According to r²SCAN-D4/SMD//B3LYP-D4, F⁻-induced Si–O bond scission in the SiO$_2$ model cluster SiF$_3$-OSiH$_3$ in water (with 1 more explicit water and 1 M etchant, adduct-forming associative path) (remark: this method missed its lab check; no saddle was found, so a constrained structure stands in for it; with so few waters the separated reactants lie too high, so the etchant seems too reactive) has a Gibbs free energy of the first transition state (Si-O bond formation and H transfer) relative to the separated reactants at 25 °C of 24.9 kJ/mol.
According to ωB97M-V/SMD//B3LYP-D4, the hydrolysis of the Si-P bond of SiF$_3$-PH$_2$ (a cluster model of phosphorus-doped silicon) in aqueous solution (neat H₂O, associative path, 3 added explicit H₂O) (remark: this method missed its lab check; no saddle was found, so a constrained structure stands in for it) has a ΔG‡(TS1) vs. separated reactants (Si–O formation, 25 °C) of 26.3 kJ/mol and a Gibbs energy change from the isolated reactants to the fourth transition state (silicon–oxygen bond formation) at 25 °C of 12.6 kJ/mol.
According to r²SCAN-D4/SMD//B3LYP-D4, the aqueous cleavage of the Si-C bond of SiF3-CH2F (a cluster model of a low-k film, as made or after a plasma) by acid hydrolysis with H3O⁺ (3 further explicit waters, etchant at 1 mol/L, associative path) (remark: this method missed its lab check; in ωB97M-V/SMD it lies below a neighboring minimum, so is no barrier from that side; probably too high, as the hydronium must stay beside the bond) has a Gibbs free energy of the first transition state (Si-O bond formation and H transfer) relative to the separated reactants at 25 °C of 32.3 kJ/mol.
At the LC-ωPBE-D3(BJ)/SMD//B3LYP-D4 level, Si–Si bond cleavage in the SiGe cluster model SiF$_3$-Si(SiH$_3$)$_2$GeH$_3$ by F⁻ in aqueous solution (associative pathway, 3 additional explicit waters, etchant concentration 1 mol/L) (remark: this method missed its lab check; no saddle was found, so a constrained structure stands in for it) shows a ΔG‡(TS1) vs. separated reactants (Si–F formation, 25 °C) of 33.0 kJ/mol.
At the ωB97M-V/SMD//B3LYP-D4 level, the aqueous cleavage of the Si-Si bond of SiF2-Si on an edge of a ten-atom cage cut from silicon and capped with H, as on a (100) face (a cluster model of silicon) by acid hydrolysis with H3O⁺ (associative pathway, 3 additional explicit waters, etchant concentration 1 mol/L) (remark: this method missed its lab check; no saddle was found, so a constrained structure stands in for it; probably too high, as the hydronium must stay beside the bond) shows a ΔG‡(TS1) vs. separated reactants (Si–O formation, 25 °C) of 69.6 kJ/mol and a relative Gibbs energy of transition state 3 (separated reactants = 0), Si–Si bond cleavage, 25 °C of 131.5 kJ/mol.
According to PBE0-D3(BJ)/SMD//B3LYP-D4, the aqueous cleavage of the Si-C bond of SiF3-C2H5 (a cluster model of a low-k film, as made or after a plasma) by acid hydrolysis with H3O⁺ (3 further explicit waters, etchant at 1 mol/L, associative path) (remark: this method missed its lab check; in ωB97M-V/SMD it lies below a neighboring minimum, so is no barrier from that side; probably too high, as the hydronium must stay beside the bond) has a ΔG‡(TS1) vs. separated reactants (Si–O formation, 25 °C) of 69.8 kJ/mol.
At the LC-ωPBE-D3(BJ)/SMD//B3LYP-D4 level, the Si-N bond-breaking reaction in wet etching of silicon nitride by aqueous F⁻ (cluster model SiF$_3$-N(SiH$_3$)$_2$) (with 1 more explicit water and 1 M etchant, adduct-forming associative path) (remark: this method missed its lab check; in ωB97M-V/SMD it lies below a neighboring minimum, so is no barrier from that side; with so few waters the separated reactants lie too high, so the etchant seems too reactive) shows a ΔG‡(TS1) vs. separated reactants (Si–F formation, 25 °C) of 35.4 kJ/mol.
At the r²SCAN-D4/SMD//B3LYP-D4 level, the aqueous cleavage of the Ti-O bond of Ti(OH)3-OTi(OH)3 (a cluster model of TiO2) by HF (1 further explicit water, etchant at 1 mol/L, a path on which the metal first binds the new group) (remark: this method missed its lab check; in ωB97M-V/SMD it lies below a neighboring minimum, so is no barrier from that side; includes the metal's uptake of water; the metal may hold too few waters; forms with a further bridge, which can be much lower, were left out) shows a Gibbs free energy of the first transition state (Ti-F bond formation and H transfer) relative to the separated reactants at 25 °C of 5.7 kJ/mol.